Relaxed structures from a DFT study of these cases:
- MoO2Cl2 adsorbed on a full inhibitor layer of octylphosphonic acid (bound by OctPO3H2 → PC8H18O3* + ½ H2; 5.9 per nm²) on bare Mo(110)
- the reaction MoO2Cl2 → MoOCl2* + O* at a full inhibitor layer of octylphosphonic acid (bound by OctPO3H2 → PC8H18O3* + ½ H2; 5.9 per nm²) on bare Mo(110)
- the reaction [C8H18O3P]* + MoO2Cl2 → Cl* + [C8H18O3P]MoO2Cl* at a full inhibitor layer of octylphosphonic acid (bound by OctPO3H2 → PC8H18O3* + ½ H2; 5.9 per nm²) on bare Mo(110)
- the reaction MoO2Cl2 → MoO2Cl* + Cl* at a full inhibitor layer of octylphosphonic acid (bound by OctPO3H2 → PC8H18O3* + ½ H2; 5.9 per nm²) on bare Mo(110)
- MoO2Cl2 adsorbed on a full inhibitor layer of octylphosphonic acid (bound by OctPO3H2 → PC8H18O3* + ½ H2; 5.9 per nm²), less one molecule per cell, on bare Mo(110)
- the reaction [C8H17O3P]H* + MoO2Cl2 → [C8H17O3P]MoOCl2(OH)* at a full inhibitor layer of octylphosphonic acid (bound by OctPO3H2 → PC8H18O3* + ½ H2; 5.9 per nm²), less one molecule per cell, on bare Mo(110)
- the reaction MoO2Cl2 → MoO2Cl2* (between the inhibitors) at a full inhibitor layer of octylphosphonic acid (bound by OctPO3H2 → PC8H18O3* + ½ H2; 5.9 per nm²), less one molecule per cell, on bare Mo(110)

They can include metastable forms and reference structures, such as a clean host or a free molecule. Learned potentials proposed many of the starting structures, and made any amorphous part.

A slab (C64Cl2H144Mo89O26P8), relaxed in r2SCAN+rVV10 with the first 44 atoms held:
333
Lattice="12.9631 0 0 -6.1003 11.8623 0 0 0 35" pbc="T T F"
Mo 6.482 0 6
Mo 9.15 0.539 6
Mo 11.819 1.078 6
Mo 1.525 1.618 6
Mo 4.194 2.157 6
Mo 6.863 2.696 6
Mo 9.532 3.235 6
Mo -0.762 3.774 6
Mo 1.906 4.314 6
Mo 4.575 4.853 6
Mo 7.244 5.392 6
Mo -3.05 5.931 6
Mo -0.381 6.47 6
Mo 2.288 7.01 6
Mo 4.957 7.549 6
Mo 7.625 8.088 6
Mo -2.669 8.627 6
Mo 0 9.166 6
Mo 2.669 9.706 6
Mo 5.338 10.245 6
Mo -4.957 10.784 6
Mo -2.288 11.323 6
Mo 0 0 8.223
Mo 2.669 0.539 8.223
Mo 5.338 1.078 8.223
Mo 8.007 1.618 8.223
Mo 10.676 2.157 8.223
Mo 0.381 2.696 8.223
Mo 3.05 3.235 8.223
Mo 5.719 3.774 8.223
Mo 8.388 4.314 8.223
Mo -1.906 4.853 8.223
Mo 0.763 5.392 8.223
Mo 3.431 5.931 8.223
Mo 6.1 6.47 8.223
Mo 8.769 7.01 8.223
Mo -1.525 7.549 8.223
Mo 1.144 8.088 8.223
Mo 3.813 8.627 8.223
Mo 6.482 9.166 8.223
Mo -3.813 9.706 8.223
Mo -1.144 10.245 8.223
Mo 1.525 10.784 8.223
Mo 4.194 11.323 8.223
Mo 6.488 0.017 10.444
Mo 6.87 2.718 10.435
Mo 9.539 3.235 10.445
Mo -0.754 3.767 10.441
Mo 4.536 4.877 10.421
Mo 7.245 5.408 10.447
Mo -0.38 6.467 10.449
Mo 7.612 8.09 10.441
Mo -2.656 8.62 10.418
Mo 2.658 9.709 10.434
Mo 9.155 0.522 10.455
Mo 11.817 1.07 10.452
Mo 1.543 1.618 10.499
Mo 4.176 2.126 10.466
Mo 1.894 4.294 10.476
Mo -3.044 5.918 10.456
Mo 2.277 7.007 10.456
Mo 4.951 7.573 10.457
Mo 0.015 9.183 10.465
Mo 5.33 10.232 10.475
Mo -4.964 10.787 10.462
Mo -2.269 11.342 10.462
Mo 5.651 3.752 12.514
Mo -3.832 9.708 12.485
Mo 5.413 1.081 12.636
Mo 8.032 1.593 12.613
Mo 10.692 2.201 12.578
Mo 0.371 2.635 12.641
Mo -1.909 4.904 12.645
Mo 0.694 5.37 12.635
Mo 3.456 5.863 12.572
Mo 6.085 6.528 12.619
Mo 8.878 7.06 12.595
Mo -1.571 7.613 12.578
Mo 1.2 8.086 12.643
Mo 3.793 8.587 12.636
Mo -1.054 10.238 12.59
Mo 4.14 11.279 12.636
Mo 6.843 11.826 12.589
Mo 2.71 0.508 12.721
Mo 8.378 4.292 12.701
Mo 6.525 9.158 12.743
Mo 1.481 10.785 12.678
Mo 3.09 3.197 12.753
O 6.58 4.951 13.864
O -1.353 8.883 14.435
O -3.664 10.714 14.44
O 3.207 4.731 14.478
O 6.341 7.762 14.455
O 3.103 1.646 14.598
O 6.841 10.521 14.553
O 8.268 1.743 14.695
O 10.691 2.352 14.704
Mo 6.93 3.164 14.713
O 0.774 5.29 14.703
O 8.887 6.805 14.669
O 3.891 8.161 14.715
O 1.423 11.037 14.738
O 0.213 2.113 14.782
O -2.035 5.284 14.825
O 1.026 8.17 14.814
O 3.929 11.179 14.85
O 5.592 1.569 14.925
H 9.199 2.04 14.903
O 8.717 4.304 14.927
H -2.438 11.071 15.249
H 8.5 8.091 15.336
P 9.505 5.557 15.368
P 5.153 7.717 15.446
P -4.842 10.332 15.392
P 2.023 4.873 15.476
H -1.091 6.288 15.518
P -0.331 8.372 15.497
P 4.23 1.266 15.585
P 11.876 2.014 15.604
H 1.301 2.848 15.583
H 4.996 11.849 15.593
P 2.63 11.005 15.667
H 2.299 8.918 15.782
O 4.918 6.249 15.89
O 8.353 8.906 15.93
O -1.849 11.598 15.867
O -0.849 7.051 16.13
O 11.684 0.587 16.182
O 1.797 3.497 16.17
H 5.65 5.657 16.202
O 2.583 9.625 16.413
H 2.666 6.883 16.583
H 1.494 0.453 16.658
H 5.73 9.649 16.703
H 0.069 10.377 16.724
H 9.045 1.231 16.811
H -0.675 4.026 16.75
Cl 6.468 4.007 16.891
C 2.228 5.938 16.898
C -4.853 11.28 16.914
C -1.054 3.047 17.049
H -3.562 7.126 17.004
C 5.374 8.647 16.953
C -0.336 9.397 16.964
C 8.688 0.242 17.091
H 4.129 3.07 17.096
C 9.374 6.036 17.097
C 4.028 1.991 17.188
H 1.186 6.152 17.167
H -1.402 9.546 17.166
H 7.065 11.31 17.224
H 7.63 0.364 17.347
H 10.857 3.186 17.323
H 4.343 8.788 17.288
H 8.354 5.769 17.407
H 2.99 1.8 17.473
H -2.943 10.787 17.823
H 6.014 1.576 17.949
H 0.757 2.273 17.941
H 4.003 5.144 17.868
H -1.608 5.583 17.885
H 7.23 7.953 17.86
H 1.358 8.503 17.987
H 4.409 11.374 18.008
C 2.953 5.334 18.102
C 6.167 8.006 18.096
C -4.004 10.746 18.076
C -0.276 2.473 18.235
C -2.639 5.658 18.231
C 0.327 8.783 18.202
C 4.975 1.453 18.264
H 5.84 6.976 18.272
H -4.25 9.695 18.252
C 3.378 11.595 18.301
H 4.802 0.383 18.417
H 2.503 4.368 18.351
H -0.715 1.515 18.53
H -0.201 7.869 18.486
H 10.008 4.706 18.662
H 2.95 10.656 18.66
H -2.435 7.698 18.905
H 0.705 10.737 19.04
H 9.852 1.725 19.061
H 0.112 4.401 19.103
H 3.275 7.233 19.067
H 2.037 0.744 19.174
H 6.188 9.878 19.163
C 2.865 6.245 19.318
C -2.735 6.724 19.322
C 9.485 0.756 19.427
H 4.962 3.289 19.368
C -0.281 3.426 19.421
C 5.95 8.824 19.367
C 0.318 9.764 19.371
C -4.253 11.542 19.354
C 4.767 2.228 19.558
H 1.808 6.413 19.57
H 9.178 6.794 19.624
H 4.88 8.813 19.619
H -5.313 11.47 19.629
H -1.314 3.605 19.735
H -0.718 9.945 19.684
H 8.458 0.947 19.757
H 3.716 2.139 19.868
Cl 7.503 4.696 19.912
H 2.172 9.108 20.243
H 11.374 0.186 20.293
H 1.58 2.811 20.31
H 4.666 5.561 20.291
H -0.841 6.271 20.255
H 7.826 8.432 20.334
H -2.334 11.208 20.257
H 6.714 1.983 20.384
C 3.6 5.685 20.528
C -1.894 6.395 20.544
C -3.391 11.077 20.521
C 10.327 0.3 20.61
C 0.528 2.922 20.605
C 6.756 8.346 20.564
C 1.134 9.28 20.561
C 5.68 1.786 20.687
H 3.222 4.678 20.748
H 6.585 7.276 20.73
H -3.536 10.002 20.683
H 5.577 0.708 20.866
H 0.182 1.919 20.887
H -2.227 5.426 20.934
H 0.759 8.303 20.89
H 3.903 11.16 20.922
H -1.661 8.41 21.288
H 1.473 11.235 21.403
H 10.564 2.252 21.494
H 0.769 4.854 21.514
H 3.751 7.587 21.514
H 2.532 1.046 21.636
H 6.562 10.223 21.604
H 5.483 3.63 21.733
C -1.99 7.429 21.658
C 1.12 10.25 21.735
C 10.252 1.245 21.8
C 0.435 3.85 21.807
C 3.445 6.562 21.761
C 6.443 9.152 21.817
C -3.667 11.832 21.816
H -3.042 7.543 21.945
C 5.412 2.563 21.967
H 2.382 6.629 22.033
H 9.205 1.343 22.11
H -0.617 3.958 22.097
H 5.385 9.021 22.079
H 0.082 10.401 22.061
H -4.71 11.669 22.119
H 4.386 2.369 22.311
H -0.12 6.905 22.593
H 3.005 9.682 22.606
H 12.147 0.729 22.686
H 7.402 2.509 22.742
H 2.304 3.308 22.723
H 5.312 6.05 22.689
H -1.701 11.631 22.656
H -4.602 8.96 22.765
C -1.169 7.048 22.885
C 1.957 9.783 22.918
C 11.09 0.781 22.982
C 1.246 3.384 23.007
C 4.249 6.08 22.96
C 7.307 8.785 23.015
C -2.738 11.43 22.953
C 6.394 2.239 23.081
H -2.804 10.347 23.114
H 3.971 5.046 23.197
H 7.221 7.709 23.215
H 1.638 8.777 23.217
H 6.403 1.157 23.266
H 0.935 2.37 23.289
H -1.51 6.073 23.255
H 4.705 11.618 23.251
H -0.883 9.037 23.648
H 2.183 11.725 23.807
H 11.21 2.708 23.924
H 1.389 5.327 23.9
H 4.262 7.998 23.916
C -1.237 8.066 24.014
H 7.014 10.649 24.036
H 3.11 1.375 24.085
C 1.875 10.72 24.116
C 10.952 1.68 24.204
H 6.069 4.05 24.178
C 1.114 4.312 24.206
C 4.059 6.957 24.189
C 3.075 0.294 24.26
H -2.285 8.213 24.3
C 6.956 9.579 24.266
C 6.089 2.974 24.379
H 0.827 10.807 24.427
H 9.899 1.704 24.507
H 0.061 4.364 24.507
H 3.005 6.932 24.493
H 5.91 9.387 24.533
H 2.051 0.071 24.581
H 5.08 2.706 24.716
H 0.627 7.517 24.977
H 3.777 10.2 25.021
H 5.074 0.205 25.084
H -0.093 1.21 25.1
H 3.024 3.845 25.115
H 5.996 6.58 25.083
H 8.093 3.016 25.196
C -0.426 7.657 25.236
H -4.065 9.474 25.218
C 2.721 10.268 25.298
C 11.813 1.23 25.376
C 1.967 3.887 25.392
C 4.94 6.559 25.365
C -2.045 11.791 25.366
C 7.094 2.68 25.484
C 7.852 9.263 25.453
H -2.053 10.716 25.563
H 11.539 0.222 25.698
H 7.153 1.607 25.689
H 1.681 2.895 25.75
H 4.711 5.547 25.705
H -0.787 6.713 25.65
H 7.781 8.208 25.73
H 2.411 9.281 25.651
H -0.476 8.411 26.025
H 2.643 10.965 26.135
H 11.706 1.896 26.234
H 1.871 4.585 26.227
H 4.808 7.236 26.212
H 3.819 0.443 26.3
H 7.584 9.856 26.33
H 6.83 3.183 26.416

A slab (C64Cl2H144Mo89O26P8), relaxed in r2SCAN+rVV10 with the first 44 atoms held:
333
Lattice="12.9631 0 0 -6.1003 11.8623 0 0 0 35" pbc="T T F"
Mo 6.482 0 6
Mo 9.15 0.539 6
Mo 11.819 1.078 6
Mo 1.525 1.618 6
Mo 4.194 2.157 6
Mo 6.863 2.696 6
Mo 9.532 3.235 6
Mo -0.762 3.774 6
Mo 1.906 4.314 6
Mo 4.575 4.853 6
Mo 7.244 5.392 6
Mo -3.05 5.931 6
Mo -0.381 6.47 6
Mo 2.288 7.01 6
Mo 4.957 7.549 6
Mo 7.625 8.088 6
Mo -2.669 8.627 6
Mo 0 9.166 6
Mo 2.669 9.706 6
Mo 5.338 10.245 6
Mo -4.957 10.784 6
Mo -2.288 11.323 6
Mo 0 0 8.223
Mo 2.669 0.539 8.223
Mo 5.338 1.078 8.223
Mo 8.007 1.618 8.223
Mo 10.676 2.157 8.223
Mo 0.381 2.696 8.223
Mo 3.05 3.235 8.223
Mo 5.719 3.774 8.223
Mo 8.388 4.314 8.223
Mo -1.906 4.853 8.223
Mo 0.763 5.392 8.223
Mo 3.431 5.931 8.223
Mo 6.1 6.47 8.223
Mo 8.769 7.01 8.223
Mo -1.525 7.549 8.223
Mo 1.144 8.088 8.223
Mo 3.813 8.627 8.223
Mo 6.482 9.166 8.223
Mo -3.813 9.706 8.223
Mo -1.144 10.245 8.223
Mo 1.525 10.784 8.223
Mo 4.194 11.323 8.223
Mo 9.173 0.516 10.433
Mo 4.188 2.149 10.447
Mo 6.853 2.704 10.435
Mo 9.546 3.211 10.439
Mo 4.571 4.87 10.441
Mo 7.258 5.399 10.402
Mo -3.022 5.952 10.432
Mo -0.374 6.48 10.439
Mo 2.294 7.006 10.442
Mo -2.658 8.632 10.433
Mo 2.659 9.694 10.436
Mo 0.362 11.838 10.444
Mo 11.822 1.083 10.539
Mo 1.496 1.602 10.475
Mo -0.768 3.752 10.467
Mo 1.904 4.317 10.461
Mo 4.954 7.559 10.461
Mo 7.628 8.113 10.456
Mo -0.003 9.158 10.459
Mo 5.347 10.241 10.494
Mo -4.975 10.789 10.49
Mo -2.299 11.326 10.475
Mo 7.94 1.538 12.547
Mo 3.01 3.24 12.488
Mo 0.765 5.392 12.541
Mo 2.652 0.553 12.645
Mo 5.791 3.736 12.581
Mo 8.405 4.42 12.551
Mo -1.957 4.905 12.562
Mo 6.141 6.442 12.569
Mo 8.868 7.078 12.576
Mo 1.148 8.067 12.634
Mo 3.792 8.567 12.566
Mo -3.815 9.72 12.615
Mo -1.183 10.25 12.625
Mo 1.522 10.761 12.607
Mo 4.163 11.276 12.624
Mo 12.932 0.012 12.742
Mo 5.354 1.019 12.693
Mo 10.551 2.216 12.726
Mo 0.419 2.728 12.734
Mo 3.452 5.943 12.718
Mo -1.52 7.615 12.668
Mo 6.448 9.157 12.744
O 6.844 4.876 13.988
O 8.99 1.848 14.227
O 3.193 4.52 14.361
O 6.132 7.642 14.394
O -0.98 11.556 14.453
O 0.226 1.478 14.63
O 0.73 4.321 14.568
O 3.703 7.321 14.566
Cl 5.156 2.653 14.679
Mo 7.528 3.043 14.674
O -1.913 5.509 14.704
O 8.769 6.626 14.711
O -3.856 9.725 14.722
O 6.694 10.297 14.668
O 1.504 11.078 14.696
O 1.12 8.082 14.81
O -1.373 8.327 14.756
O 4.016 11.109 14.84
O 2.86 0.591 14.927
O 11.177 2.787 14.863
H 5.92 5.273 15.199
H 10.36 3.285 15.254
P 2.06 4.205 15.345
H 2.386 1.952 15.417
P 9.688 5.622 15.419
P 5.014 7.204 15.367
O 9.188 4.165 15.455
H -0.839 5.94 15.535
H 8.015 7.675 15.582
P -0.172 7.966 15.628
H 2.171 8.793 15.559
P 7.836 9.819 15.575
P 2.691 10.878 15.601
H 4.85 11.818 15.562
P -1.983 11.856 15.586
P -0.823 1.847 15.671
H -2.648 9.864 15.677
O 5.317 5.751 15.839
O 2.242 2.794 15.97
O -0.304 6.519 16.191
O 7.694 8.4 16.206
O 2.68 9.431 16.172
O 11.465 0.609 16.256
O -2.232 10.506 16.325
H 2.511 6.213 16.497
H 5.718 1.337 16.743
H 9.002 1.042 16.839
C 2.168 5.226 16.822
H 5.195 9.089 16.818
H -0.024 3.736 16.902
H 0.24 9.918 16.92
H -4.611 11.747 16.897
C 4.713 0.984 16.973
H 4.099 1.886 17.012
H -2.865 7.304 16.986
C 4.929 8.039 16.962
C 8.71 0.019 17.083
C -3.21 6.27 17.094
C -5.09 10.787 17.096
C -0.503 2.794 17.151
Cl 7.153 3.274 17.158
H 1.152 5.386 17.178
H 3.87 8.052 17.218
C -0.098 8.907 17.153
H 6.82 11.012 17.292
H 7.648 0.069 17.354
H -1.536 3.048 17.432
H 8.69 6.333 17.356
H -1.136 9.006 17.474
H 4.068 4.565 17.663
H 6.758 7.297 17.872
C 3.018 4.653 17.961
H -1.426 5.416 17.978
H 1.75 8.158 18.019
H 4.465 11.184 17.957
H 1.207 1.908 18.118
C 5.703 7.398 18.116
H -3.431 9.816 18.09
H 2.674 3.641 18.19
C -2.474 5.582 18.237
C 4.744 0.313 18.345
C 0.15 2.094 18.331
H 5.332 6.386 18.291
C 0.703 8.293 18.299
C -4.473 10.064 18.301
C 3.424 11.333 18.257
H 10.028 4.609 18.439
H -0.574 11.412 18.357
H -0.324 1.121 18.491
H 0.303 7.302 18.533
H 7.977 9.114 18.455
H 3.043 10.347 18.541
H -2.287 11.647 18.552
H 3.24 6.525 19.02
H 5.788 2.035 19.113
H 9.848 1.396 19.166
C 2.881 5.509 19.218
H -2.215 7.478 19.218
H 5.867 9.268 19.177
H 0.991 10.185 19.273
H 1.944 0.032 19.405
H 0.429 3.934 19.407
C 5.551 8.236 19.38
C 9.483 0.402 19.459
C 5.02 1.333 19.451
H 1.817 5.619 19.466
C -2.549 6.465 19.483
C 0.613 9.188 19.529
H 4.116 1.931 19.63
C 0.008 2.937 19.589
C -4.54 10.883 19.582
H 4.49 8.307 19.654
H 8.439 0.551 19.763
H -1.059 3.095 19.794
H 9.364 6.566 19.786
H -0.444 9.333 19.794
H -5.587 11.014 19.885
H 4.68 4.828 20.182
H 7.405 7.631 20.285
H 5.247 11.651 20.339
C 3.615 4.939 20.424
H -0.673 5.891 20.371
H -2.709 10.119 20.403
H 6.395 0.107 20.524
H 2.428 8.537 20.476
H 1.738 2.161 20.594
H 3.249 3.924 20.628
C 6.344 7.694 20.562
C 4.193 11.74 20.636
C 5.466 0.647 20.735
C -1.728 5.973 20.665
C 1.371 8.672 20.739
C -3.752 10.251 20.722
C 0.674 2.325 20.808
H 6.031 6.664 20.775
H -2.044 4.959 20.94
H -4.129 9.241 20.923
H 3.867 10.72 20.879
H 0.25 1.332 21
H 1.001 7.676 21.012
H -1.364 11.742 21.011
H 7.592 2.205 21.085
H 6.36 3.439 21.057
H 3.776 6.818 21.459
H 10.512 1.771 21.636
H -1.532 7.902 21.597
H 6.496 9.58 21.583
C 6.773 2.634 21.676
C 3.456 5.792 21.676
H 1.627 10.6 21.659
H 2.64 0.24 21.772
H 0.904 4.198 21.83
C 6.196 8.549 21.812
C 10.189 0.75 21.879
C 5.71 1.566 21.927
H 2.392 5.865 21.937
C -1.847 6.887 21.877
C 1.266 9.602 21.939
C -3.792 11.082 21.997
C 0.536 3.188 22.051
H 9.218 3.931 22.136
H 7.928 5.131 22.098
H 5.134 8.607 22.085
H 9.136 0.83 22.177
H 4.771 2.047 22.231
H -2.904 6.968 22.162
H 0.208 9.733 22.205
H -0.527 3.306 22.298
H -4.834 11.179 22.331
H 5.298 5.203 22.603
C 8.365 4.324 22.695
H 8.057 7.993 22.74
H 12.057 0.147 22.763
H 6.022 0.947 22.78
H 0.017 6.318 22.797
H -1.899 10.472 22.817
C 4.237 5.271 22.873
H 3.102 9.025 22.893
H 2.344 2.509 22.985
C 7.347 3.223 22.959
C 6.994 8.048 23.008
C 11.002 0.229 23.056
H 3.921 4.245 23.104
C -1.039 6.424 23.081
C -2.949 10.526 23.135
H 6.694 7.021 23.249
C 2.04 9.12 23.155
C 1.285 2.631 23.251
H 4.58 11.07 23.299
H -1.37 5.421 23.379
H 1.708 8.109 23.426
H -3.249 9.494 23.351
H 0.918 1.623 23.478
H 7.816 2.419 23.54
H 6.531 3.604 23.583
H 8.746 4.764 23.621
H 4.381 7.166 23.871
H 11.215 2.123 24.046
H -0.817 8.369 23.962
H 7.102 9.959 23.982
C 4.09 6.139 24.116
H 2.205 11.054 24.074
H 3.31 0.542 24.16
H 1.511 4.52 24.238
C 6.829 8.929 24.239
C 10.894 1.105 24.298
C -1.147 7.37 24.269
H 3.033 6.19 24.401
C 1.899 10.04 24.359
C -3.045 11.367 24.402
C 1.18 3.507 24.491
H -2.202 7.474 24.546
H 5.768 8.964 24.513
H 9.84 1.184 24.591
H 0.84 10.108 24.632
H -4.088 11.383 24.742
H 0.126 3.6 24.78
H 5.975 5.59 25.034
H -0.194 0.492 25.197
H 0.714 6.798 25.224
H -4.249 8.44 25.186
H -1.097 10.913 25.23
C 4.914 5.64 25.294
H 3.771 9.515 25.317
H 3.044 2.863 25.385
C 7.65 8.464 25.433
C 11.713 0.578 25.468
C -0.344 6.912 25.478
C -2.147 10.875 25.528
H 4.604 4.636 25.595
C 2.707 9.573 25.562
C 1.993 2.974 25.662
H 7.36 7.458 25.743
H -0.697 5.944 25.841
H -2.377 9.841 25.798
H 5.271 11.447 25.769
H 2.391 8.577 25.883
H 1.633 1.991 25.975
H 4.814 6.295 26.162
H 11.646 1.235 26.338
H -0.413 7.626 26.301
H 7.525 9.128 26.291
H 2.597 10.25 26.411
H -2.259 11.487 26.425
H 1.943 3.641 26.525
